First-principles data

We ran r2SCAN+rVV10 on the band of the symmetric As-H stretch of AsH2 bonded to Si (mixed with the Si-H stretch of SiH bonded to three Si; one mode per cell) at the reacting site after the step AsH3(g) → AsH2* + H* (at two bonded surface atoms (bare Si and bare Si)) on Si(110) covered with hydrogen except at the reacting site (cell area 1.3 nm²) (remark: not checked against measurements; this method's intensities are noisy on Si and Ge, and weak ones by twofold or more; the product may have lower forms) and found that its absolute IR intensity A per cell (E-field perpendicular to the surface) is 2.9 km/mol. When an O atom (bonded to 2 In and 2 Zn; 3.43 Å from the defect) at interstitial H (charge -1; as a hydroxyl; nearest metals Ga at 2.6 Å, Ga at 2.7 Å, Zn at 2.8 Å, In at 2.9 Å and In at 3.0 Å) in InGaZnO4 in a low-density amorphous state at 5.53 g/cm³ is calculated with LAK on r2SCAN geometries (remark: such values missed their lab check; a learned potential made the glass; metals trap two of the electrons, and in HSE06 such forms are almost never as stable as charge +1; includes a lasting rearrangement of the glass), the NQCC C_Q for ¹⁷O is 1.75 MHz. When the breaking of the Si-N bond of the SiN_x model cluster Si(NH2)2F-NHSiH3 by the HF/H3O⁺ pair in water (with 3 extra water molecules treated explicitly, 1 mol L⁻¹ preassembled etchant, via an associative pathway) is calculated with DLPNO-CCSD(T)/CBS//B3LYP-D4 plus ωB97M-V/SMD solvation (remark: this method missed its lab check), the Gibbs free energy of the fourth transition state (2 H transfers) relative to the separated reactants at 25 °C is -89.3 kJ/mol, the ΔG(INT4) vs. separated reactants (adduct, 25 °C) is -152.4 kJ/mol, the free energy of TS5 (Si-N bond breaking) at 25 °C with respect to the separated reactants is -127.1 kJ/mol and the free energy of the product complex with respect to the isolated reactants at 25 °C is -166.1 kJ/mol. We ran ωB97M-V//ωB97X-D3(BJ) on the vapor-phase ligand metathesis of NiCl2 with Si2H6 giving NiHCl and SiH3SiH2Cl (remark: not checked against measurements) and found that its ΔH_r(T = 298 K) is 55.8 kJ/mol, its Gibbs free energy change for the reaction at 100 °C and 1 bar is 43.8 kJ/mol, its Gibbs free energy change for the reaction at 200 °C and 1 bar is 40.2 kJ/mol, its Gibbs free energy change for the reaction at 300 °C and 1 bar is 36.5 kJ/mol and its Gibbs free energy change for the reaction at 400 °C and 1 bar is 32.8 kJ/mol. We ran r2SCAN+rVV10 on the reaction O-H* + RuO4 → O-RuO3(OH)* at a full inhibitor layer of (dimethylamino)trimethylsilane (bound by SiMe3(NMe2) + H* → SiC3H9* + C2H7N; 2.8 per nm²) on amorphous SiO2 with 4.1 OH per 100 Å² of surface (1.45 nm² supercell) (remark: not checked against measurements; one patch of a glass that a learned potential made; the slab has a lower form) and found that its apparent activation energy relative to the separated reactants is 1.41 eV, its reaction barrier from the adsorbed state is 1.86 eV, its change in transition-state energy due to the inhibitor (inhibited − uninhibited, most favorable site on each) is 0.78 eV and its reaction energy before product desorption, relative to the separated reactants is 1.19 eV. We ran ωB97M-V/C-PCM//B3LYP-D4 on the reaction of the OH⁻ anion with GeH(OH)2–SiH3 (model compound for SiGe) that cleaves the Ge–Si linkage in water (with 3 extra explicit water molecules and 1 M etchant, via an associative route) (remark: this method missed its lab check; ωB97M-V's barriers for Ge and SiGe are far above those from measured etch rates) and found that its Gibbs energy of activation at 25 °C taken as the largest increase from the reactants or any preceding minimum is 70.8 kJ/mol and its per-bond log10 TST rate (rate in s⁻¹) for 1 M etchant at T = 25 °C is 0.4. We ran ωB97M(2) with measured sublimation enthalpies on the reaction Ru(acac)2(CO)2(g) + 2 BH3(g) → Ru(s) + 2 BH2OC(CH3)(CHC(CH3)(O))(g) + 1/2 C2H4(g) + CO2(g) (acac: acetylacetonate) (remark: the same calculation in ωB97M-V missed its lab check) and found that its ΔH_r at 298 K is -3.60 eV. We ran detailed balance with unit sticking on r2SCAN+rVV10//rev-vdW-DF2 on Ti(N(CH3)2)4 adsorbed on Si-terminated C49-TiSi2(021) (axes a < c < b) (remark: the same calculation in rev-vdW-DF2 missed its lab check on binding energies) and found that its log10 of the rate constant for desorption in s⁻¹ at 200 °C is 3.0, its log10 of the rate constant for desorption in s⁻¹ at 300 °C is 6.6 and its log10 of the rate constant for desorption in s⁻¹ at 400 °C is 9.0. When an O vacancy near the interface of amorphous La2O3 on amorphous SiO2 (2.4 Å into the amorphous La2O3 from interface 1, total charge +1, reaction: H in the O vacancy → the vacancy + H on a nearby anion) is calculated with r2SCAN + harmonic transition-state theory (remark: one path at one site in one model; may include a change elsewhere in the stack; a lower spin state wasn't relaxed; only H's modes are counted; no tunnelling; not checked against measurements), the forward H/D kinetic isotope effect at 125 °C is 1.2, the forward H/D kinetic isotope effect at 400 °C is 1.3, the deuterium kinetic isotope effect (k_H/k_D) for the backward reaction at 125 °C is 5.1 and the deuterium kinetic isotope effect (k_H/k_D) for the backward reaction at 400 °C is 2.7. We ran r2SCAN meta-GGA on an In atom (bonded to 6 O and 1 H; to 6 O without the defect; 2.32 Å from the defect) at interstitial H (charge -1; as H on metal; nearest metals Ga at 1.5 Å, In at 2.3 Å, In at 2.9 Å, In at 3.1 Å and In at 3.3 Å) in a-InGaZnO (In:Ga:Zn = 2:1:1) (remark: such values missed their lab check, which had only other elements; a learned potential made the glass; usually not the lowest form at this charge; includes a lasting rearrangement of the glass) and found that its ¹¹⁵In quadrupolar coupling constant C_Q is 168 MHz and its asymmetry η_Q of the quadrupole coupling tensor is 0.79. When the vapor-phase conversion of Co(CO)2(NO) and N2O to CoO(CO)2(NO) and N2 via oxygen transfer is calculated with ωB97M-V//ωB97X-D3(BJ) (remark: spin-contaminated), the Eckart-barrier tunnelling transmission coefficient at 100 °C for the highest saddle point along the triplet reaction path is 1, the Eckart-barrier tunnelling transmission coefficient at 200 °C for the highest saddle point along the triplet reaction path is 1, the Eckart-barrier tunnelling transmission coefficient at 300 °C for the highest saddle point along the triplet reaction path is 1 and the Eckart-barrier tunnelling transmission coefficient at 400 °C for the highest saddle point along the triplet reaction path is 1. When the aqueous conversion of [FeCl(OH)(H2O)4] (octahedral, quintet) to [FeCl(OH)(H2O)2] (tetrahedral, quintet) (water gained or lost referenced to the liquid) is calculated with PBE0-D3(BJ)/SMD//B3LYP-D4 with no outer waters (remark: not checked against measurements), the standard Gibbs energy difference (products − reactants) at 25 °C is -17.5 kJ/mol. We ran RPBE//rev-vdW-DF2 on the reaction Ni(tmeda)Cl2* + SiCl3* → Ni(tmeda)Cl* + SiCl4* on Ni/Si-terminated NiSi(111) (tmeda: tetramethylethylenediamine) (remark: the path may rise further; only an estimate, as no saddle converged) and found that its E_TS − E_IS, with the reactants adsorbed separately as the initial state is 0.85 eV. We ran HSE06//r2SCAN+rVV10 on the removal of one surface atom as SiF4(g) on reconstructed clean β-Si3N4(0001) surface after replacement of 2.7 N atoms per nm² with 3 F each (1.50 nm² surface cell) (remark: not checked against measurements; a rebuilt layer, which a real surface needn't reach; an upper bound; this coverage is unstable against its neighbours, or a lower structure was missed) and found that its removal energy at the easiest site found, with any ligands taken from the surface is 5.17 eV. We ran harmonic transition-state theory on r2SCAN+rVV10//rev-vdW-DF2 on the dissociation of adsorbed MoF into adsorbed Mo and F on Mo(111) (remark: the same calculation in rev-vdW-DF2 missed its lab check on barriers) and found that its 200 °C forward rate constant, log10(k/s⁻¹) is 6.5, its 300 °C forward rate constant, log10(k/s⁻¹) is 7.7, its 400 °C forward rate constant, log10(k/s⁻¹) is 8.4 and its base-10 logarithm of the per-site reverse rate constant in s⁻¹ at 300 °C and unit coverages is 10.9. We ran r2SCAN meta-GGA on an In atom (bonded to 5 O; 3.78 Å from the defect) at an O vacancy (charge +2; the missing O was bonded to 3 In and 1 Ga; nearest metals Ga at 2.1 Å, In at 2.5 Å, In at 2.5 Å, In at 2.6 Å and Zn at 2.8 Å) in a-InGaZnO (In:Ga:Zn = 4:1:1) (remark: such values missed their lab check, which had only other elements; a learned potential made the glass) and found that its ¹¹⁵In quadrupolar coupling constant C_Q is -101 MHz and its asymmetry η_Q of the quadrupole coupling tensor is 0.28. We ran ωB97M-V without VV10//ωB97X-D3(BJ) on gaseous YMe3 (name: trimethylyttrium) (remark: not checked against measurements) and found that its rotationally averaged electronic polarisability in the static limit is 12.8 Å³. When an isolated pair of neutral Nb and Ru atoms (lowest electronic state found, spin-unrestricted) is calculated with scalar-relativistic r2SCAN, the 2M_S at R = 1.4 Å is 1, the 2M_S at R = 1.5 Å is 1 and the 2M_S at R = 1.8 Å is 1. We ran r2SCAN+rVV10 on rescaled r2SCAN geometries on carbon trapped by the aluminum vacancy in AlNi [Pm-3m] (C coordinated by 5 Ni and 1 Al, host Ni displaced from the lattice sites) (remark: not checked against measurements; the lone vacancy reconstructs, with one Ni atom moved from its own site to a site of Al) and found that its binding energy of interstitial carbon to the vacancy excluding ZPE (positive for attraction) is 1.33 eV and its trapping energy of interstitial carbon at the vacancy (positive if trapping is favourable, including r2SCAN zero-point energy) is 1.34 eV. We ran HSE06 on r2SCAN geometries on an O atom (bonded to 2 In and 2 Zn; 3.08 Å from the defect) at interstitial H (charge -1; as a hydroxyl; nearest metals In at 2.6 Å, In at 2.6 Å, Zn at 2.7 Å, In at 2.7 Å and In at 2.9 Å) in amorphous oxide of In and Zn in the atomic ratio 1:1 (remark: such values missed their lab check; a learned potential made the glass; it may ionize in a larger cell; metals trap two of the electrons, and in HSE06 such forms are almost never as stable as charge +1) and found that its NQCC C_Q for ¹⁷O is 4.30 MHz. We ran r2SCAN+rVV10 on one K atom on a free-standing 1H-MoS2 sheet with a MoS3 vacancy complex cut from the top side, three S neighbours of the missing Mo being absent (adsorption minimum, atom coming from beneath the sheet) and found that its Q_B(K) is 0.89 e, its local magnetic moment on the K atom from Hirshfeld partitioning is 0.01 Bohr magnetons, its M_tot is 1 Bohr magnetons, its minimum K–S distance is 3.26 angstrom and its minimum K–Mo distance is 3.68 angstrom. When an O atom (bonded to 2 In and 1 Ga; 3.64 Å from the defect) at an O vacancy holding one H (charge +1; as H on metal; the missing O was bonded to 4 In; nearest metals In at 1.9 Å, In at 2.3 Å, In at 2.3 Å, In at 2.4 Å and In at 3.8 Å) in a-InGaZnO (In:Ga:Zn = 5:1:6) is calculated with HSE06 on r2SCAN geometries (remark: such values missed their lab check; a learned potential made the glass), the NQCC C_Q for ¹⁷O is 3.94 MHz. When the ionizing electron–Co(SiCl3)(CO)2 collision producing Co(CO)2 + SiCl3⁺ + 2e in the gas phase is calculated with r2SCAN-D4//ωB97X-D3(BJ) (remark: not checked against measurements; the double hybrid and the other functionals disagree; a ground state's spin is unsure), the reaction threshold energy from thermochemistry at 0 K is 10.04 eV. When Ir-site Se at the (111) ISF in Ir [Fm-3m] is calculated with r2SCAN meta-GGA, the Q_Bader(Se), site nearest the fault plane is 0.16 e, the nearest-neighbour distance of Se at the site closest to the fault plane is 2.533 angstrom, the Bader charge on Se in the bulk-like region far from the fault is 0.14 e, the d_NN(Se) far from the fault is 2.745 angstrom and the ΔV_rel at a site remote from the fault plane is 3.1 Å³. When Ta(cyclo[CCHCHCHCH])Cp adsorbed on Si-terminated TaSi2(10-12) is calculated with rev-vdW-DF2, the Bader net charge Q_ads is -0.28 e, the ΔΦ upon adsorption (1 adsorbate per 2.04 nm²) is -0.71 eV and the top harmonic vibrational frequency of the adsorbed species is 3155 cm⁻¹. We ran detailed balance with unit sticking on rev-vdW-DF2 on CpH adsorbed on Ru/Si-terminated CsCl-type RuSi(110) (remark: this method missed its lab check on binding energies) and found that its log10 of the rate constant for desorption in s⁻¹ at 200 °C is 3.9, its log10 of the rate constant for desorption in s⁻¹ at 300 °C is 6.3 and its log10 of the rate constant for desorption in s⁻¹ at 400 °C is 8.0. We ran scalar-relativistic PBE0 on an isolated neutral K–K atom pair (pair energy minus the sum of the isolated-atom energies, lowest state found) (remark: not checked against measurements) and found that its interaction potential at an internuclear distance of 1.1 Å is 69.64 eV, its interaction potential at an internuclear distance of 1.2 Å is 50.58 eV, its interaction potential at an internuclear distance of 1.3 Å is 36.73 eV, its interaction potential at an internuclear distance of 1.4 Å is 26.81 eV, its interaction potential at an internuclear distance of 1.5 Å is 19.53 eV and its interaction potential at an internuclear distance of 1.6 Å is 14.17 eV. When Ca-doped monoclinic ZrO2 (P21/c) with Ca on 3.12% of cation sites and charge-compensating vacancies on 1.56% of O sites (in-plane lattice fixed to the polar phase's (001) plane at +2% biaxial strain, most stable orientation of this phase, one Zr31CaO63 special quasirandom structure) is calculated with HSE06 on r2SCAN+rVV10 geometries (remark: not checked against measurements), the computed band gap E_g (counting any defect levels) is 5.21 eV. When a C atom (in CH3; bonded to 3 H, and to Si of the surface) of reacted AlHMe2 (split into CH3Al (on Co and Si), H (on Co and Si) and CH3 (on Si)) on clean CoSi2(111) surface with Si–Co–Si trilayer termination (surface concentration Γ = 0.91 nm⁻²) is calculated with r2SCAN ΔSCF on r2SCAN+rVV10 geometries (remark: not checked against measurements; other products may be lower), the core-level C 1s binding-energy shift (relative to C bonded to 3 H and Al in gaseous AlHMe2, after adding the adsorbate-free surface's work function) is -1.16 eV, the initial-state part of the C 1s shift (relative to C bonded to 3 H and Al in gaseous AlHMe2, after adding the adsorbate-free surface's work function) is 1.45 eV and the final-state (screening) part of the C 1s shift (relative to C bonded to 3 H and Al in gaseous AlHMe2, after adding the adsorbate-free surface's work function) is -2.61 eV. When the surface dissociation step CH3C(CH)NCCHN* + * → CH3C(C)NCCHN* + H* on Al/Co-terminated CoAl(110) is calculated with rev-vdW-DF2 (remark: this method missed its lab check), the forward barrier E_a,fwd, referenced to the adsorbed reactant is 0.32 eV. When Pd replacing Al in Al3Ti [I4/mmm] (most stable of the symmetry-inequivalent sites) is calculated with r2SCAN meta-GGA, the net Bader charge of palladium is -2.22 e, the μ(Pd) is 0.0 Bohr magnetons, the relaxation volume is -0.2 Å³, the minimum Pd-Al distance is 2.66 angstrom and the minimum Pd-Ti distance is 2.90 angstrom. When the H3PO4-assisted Si(NH2)3-NHSiH3 + H2O reaction (aqueous Si–N cleavage, silicon nitride cluster model) (plus 3 explicit H2O, etchant conc. 1 M, proceeding associatively on a path other than the lowest found) is calculated with ωB97M-V/SMD//B3LYP-D4 (remark: this method missed its lab check; ωB97M-V's Si-N barriers are far below those from measured etch rates), the Gibbs energy of activation at 25 °C taken as the largest increase from the reactants or any preceding minimum is 82.5 kJ/mol.